DFT results

Within PBEsol, orthorhombic Bi2Mg4AsPO12 in #38 (under an applied pressure of 6 GPa) is found to have a lowest optical phonon at the zone centre (negative if imaginary) of -81.61 cm⁻¹, a mean electronic relative permittivity of 3.739 and a long-wavelength refractive index (mean over directions) of 1.933.
orthorhombic Al2S2Se in #44 was studied in MACE-MPA-0+D3(BJ) (machine-learned potential), where its lowest optical phonon at the zone centre (negative if imaginary) equals 59.68 cm⁻¹.
Pt5S3Se5Te2 in P3m1 was studied in r2SCAN+D3(BJ), where its lowest optical phonon at the zone centre (negative if imaginary) equals 13.98 cm⁻¹.
rhombohedral PbIn2Br6 in #146 was studied in HSE06+D3, where its lowest optical phonon at the zone centre (negative if imaginary) equals 22.45 cm⁻¹.
Hf2ZrIr6Pt3 in C2/m (+0.75% biaxial strain in the (001) plane) was studied in PET-OMat-S (machine-learned potential), where its lowest optical phonon at the zone centre (negative if imaginary) equals 83.17 cm⁻¹.
Within rev-vdW-DF2, 1T-HfS2 ((0001) in-plane biaxial strain of +1.5%, no out-of-plane cell relaxation) is found to have a lowest optical phonon at the zone centre (negative if imaginary) of 148.8 cm⁻¹.
Within PBEsol, orthorhombic Pt2YSc in #38 is found to have a lowest optical phonon at the zone centre (negative if imaginary) of 74.77 cm⁻¹, an electron-phonon coupling constant λ of 0.364 and an electrons' mean free path at 300 K of 5.925 nm.
Within r2SCAN, monoclinic ScYO4 in #8 is found to have a lowest optical phonon at the zone centre (negative if imaginary) of 166.1 cm⁻¹.
Within PBEsol, LaAuO3 in R-3c is found to have a lowest optical phonon at the zone centre (negative if imaginary) of -158.9 cm⁻¹.
rhombohedral MgGeN2 in #160 (ε_[0001] = +0.5%, uniaxial) was studied in PET-MAD-S 1.6 (machine-learned potential), where its lowest optical phonon at the zone centre (negative if imaginary) equals 170.7 cm⁻¹, its mean lattice thermal conductivity at 300 K equals 52.48 W/(m K), its lattice thermal conductivity across the c axis at 300 K equals 57.74 W/(m K), its lattice thermal conductivity along the c axis at 300 K equals 41.96 W/(m K) and its mean lattice thermal conductivity at 300 K with a single isotope of each element equals 59.55 W/(m K).
tetragonal PtTiO4 in #109 was studied in PBEsol, where its lowest optical phonon at the zone centre (negative if imaginary) equals 101.5 cm⁻¹.
Within PET-OMAD-S (machine-learned potential), tetragonal SnGeSi6 in #111 (-2.4% equibiaxial strain in (001)) is found to have a lowest optical phonon at the zone centre (negative if imaginary) of 65.42 cm⁻¹.
CdO in Fm-3m (-2.25% biaxial strain in the (110) plane) was studied in HSE06, where its lowest optical phonon at the zone centre (negative if imaginary) equals 235.5 cm⁻¹.
Hf2ZrVN2 in Pm was studied in SevenNet-l3i5 (machine-learned potential), where its lowest optical phonon at the zone centre (negative if imaginary) equals 49.61 cm⁻¹.
trigonal PbGe4C in #156 was studied in PBEsol, where its lowest optical phonon at the zone centre (negative if imaginary) equals 21.64 cm⁻¹.
Tl3Ga3S3Te2Se in P31m was studied in SevenNet-0+D3(BJ) (machine-learned potential), where its lowest optical phonon at the zone centre (negative if imaginary) equals 29.54 cm⁻¹.
Within PET-OMat-S (machine-learned potential), hexagonal Ti2Ge in #194 (at the lattice parameters of Ti2Sn) is found to have a lowest optical phonon at the zone centre (negative if imaginary) of 103.2 cm⁻¹.
monoclinic SnHgPb2Se4 in #10 was studied in PBEsol, where its lowest optical phonon at the zone centre (negative if imaginary) equals 28.58 cm⁻¹.
CsTl2I3 in P-3m1 (on the lattice of CsK2I3) was studied in PBEsol0, where its lowest optical phonon at the zone centre (negative if imaginary) equals 26.92 cm⁻¹.
Within BEEF-vdW, trigonal ZnAt2 in #164 is found to have a lowest optical phonon at the zone centre (negative if imaginary) of 25.13 cm⁻¹.
tetragonal CdZnGe2Bi4 in #82 was studied in PBEsol, where its lowest optical phonon at the zone centre (negative if imaginary) equals 17.37 cm⁻¹.
Within r2SCAN, tetragonal TiRb2Cl4Br2 in #139 (+0.8% equibiaxial strain in (001)) is found to have a lowest optical phonon at the zone centre (negative if imaginary) of 24.38 cm⁻¹.
Within MACE-MPA-0 (machine-learned potential), cubic AlCuNiTi in #216 (+1% equibiaxial strain in (001)) is found to have a lowest optical phonon at the zone centre (negative if imaginary) of 114.9 cm⁻¹.
tetragonal InAu2Ca in #123 was studied in PET-OMAD-S (machine-learned potential), where its lowest optical phonon at the zone centre (negative if imaginary) equals 31.92 cm⁻¹.